Compound, System, Theory, Remark, Result
amorphous In-Ga-Zn oxide (In:Ga:Zn = 1:2:1), "Ga atom (neighbours O at 1.82, 1.84, 1.86 and 1.89 Å; nearest metal Ga at 3.07 Å; 4.44 Å from the defect) at an O vacancy (charge +1; the missing O was bonded to 1 In and 2 Ga; nearest metals Ga at 1.7 Å, In at 1.8 Å, Ga at 2.8 Å, Zn at 3.3 Å and Ga at 3.4 Å)", LAK on r2SCAN geometries, a learned potential made the glass; this form is never the stable one in HSE06, s-like net spin within the atom's PAW radius 0.002 electrons; spin-up minus spin-down p occupancy of the atom's PAW sphere 0.002 electrons; l = 2 spin population in the atom's PAW augmentation sphere 0.001 electrons
low-density a-InGaZnO4 (ρ = 5.24 g/cm³), "Ga atom (neighbours O at 1.82, 1.85 and 1.89 Å; nearest metal Zn at 2.71 Å; 1.74 Å from the defect) with the most spin in its sphere at an O vacancy (charge +1; the missing O was bonded to 1 In, 1 Ga and 1 Zn; nearest metals Ga at 1.7 Å, In at 2.2 Å, Zn at 3.0 Å, Zn at 3.4 Å and Zn at 3.8 Å)", HSE06 on r2SCAN geometries, a learned potential made the glass; this form is never the stable one in HSE06, s-like net spin within the atom's PAW radius 0.093 electrons; spin-up minus spin-down p occupancy of the atom's PAW sphere 0.113 electrons; l = 2 spin population in the atom's PAW augmentation sphere 0.006 electrons
amorphous In-Ga-Zn oxide (In:Ga:Zn = 1:4:1), "In atom (neighbours O at 2.07, 2.12, 2.14, 2.14 and 2.14 Å; nearest metal Ga at 3.29 Å; 4.64 Å from the defect) at an O vacancy (charge +1; the missing O was bonded to 3 Ga; nearest metals Ga at 1.6 Å, Ga at 1.8 Å, Ga at 2.4 Å, Ga at 3.6 Å and Ga at 3.7 Å)", r²SCAN, a learned potential made the glass; this form is never the stable one in HSE06, s-like net spin within the atom's PAW radius 0.002 electrons; spin-up minus spin-down p occupancy of the atom's PAW sphere 0.002 electrons; l = 2 spin population in the atom's PAW augmentation sphere 0.001 electrons
In-Zn-O in the amorphous phase (In:Zn at. ratio 5:1), "H atom (neighbours Zn at 1.75 Å (which has 4 O), In at 2.10 Å (4 O); nearest O at 2.29 and 2.43 Å) at interstitial H (charge 0; as H on metal; nearest metals Zn at 1.7 Å, In at 2.1 Å, In at 3.0 Å, In at 3.1 Å and In at 3.2 Å)", LAK on r2SCAN geometries, a learned potential made the glass; the structure isn't a minimum in HSE06; this form is never the stable one in HSE06, s-like net spin within the atom's PAW radius 0.160 electrons
amorphous In-Ga-Zn oxide (In:Ga:Zn = 1:1:2), "Ga atom (neighbours O at 1.83, 1.84, 1.87 and 1.95 Å; nearest metal Zn at 2.81 Å; 4.54 Å from the defect) at an O vacancy (charge +1; the missing O was bonded to 1 In, 1 Ga and 2 Zn; nearest metals Ga at 1.9 Å, Zn at 1.9 Å, In at 2.1 Å, Zn at 2.4 Å and In at 3.3 Å)", r²SCAN, a learned potential made the glass; it may ionize in a larger cell; this form is never the stable one in HSE06, s-like net spin within the atom's PAW radius 0.006 electrons; spin-up minus spin-down p occupancy of the atom's PAW sphere 0.004 electrons; l = 2 spin population in the atom's PAW augmentation sphere 0.000 electrons
amorphous In-Ga-Zn oxide (In:Ga:Zn = 1:1:4), "In atom (neighbours O at 2.11, 2.13, 2.14, 2.22 and 2.27 Å; H at 1.98 Å; nearest metal Zn at 3.15 Å; 1.98 Å from the defect) at interstitial H (charge 0; as H on metal; nearest metals Zn at 1.7 Å, In at 2.0 Å, Zn at 2.7 Å, In at 2.8 Å and Zn at 3.2 Å)", LAK on r2SCAN geometries, a learned potential made the glass; the structure isn't a minimum in HSE06; this form is never the stable one in HSE06, s-like net spin within the atom's PAW radius -0.007 electrons; spin-up minus spin-down p occupancy of the atom's PAW sphere -0.003 electrons; l = 2 spin population in the atom's PAW augmentation sphere 0.012 electrons
amorphous phase of In-Ga-Zn-O with 1:3:6 cation stoichiometry, "Ga atom (neighbours O at 1.85, 1.87 and 1.91 Å; H at 1.85 Å; nearest metal Ga at 2.72 Å; 1.8 Å from the defect) at an O vacancy holding one H (charge 0; as H on metal; the missing O was bonded to 1 Ga and 3 Zn; nearest metals Ga at 1.8 Å, Zn at 1.9 Å, Zn at 2.4 Å, Zn at 2.7 Å and Ga at 2.9 Å)", LAK on r2SCAN geometries, a learned potential made the glass; it may ionize in a larger cell; this form is never the stable one in HSE06, s-like net spin within the atom's PAW radius 0.052 electrons; spin-up minus spin-down p occupancy of the atom's PAW sphere 0.042 electrons; l = 2 spin population in the atom's PAW augmentation sphere 0.009 electrons
In-Zn-O in the amorphous phase (In:Zn at. ratio 1:2), "O atom (neighbours Zn at 1.97 Å (which has 4 O), Zn at 2.02 Å (4 O), In at 2.17 Å (4 O), In at 2.34 Å (6 O); 2.89 Å from the defect) at an O vacancy (charge +1; the missing O was bonded to 2 In and 2 Zn; nearest metals In at 2.0 Å, Zn at 2.3 Å, Zn at 2.5 Å, In at 2.7 Å and Zn at 3.2 Å)", HSE06 on r2SCAN geometries, a learned potential made the glass; it may ionize in a larger cell; this form is never the stable one in HSE06, s-like net spin within the atom's PAW radius 0.008 electrons; spin-up minus spin-down p occupancy of the atom's PAW sphere 0.061 electrons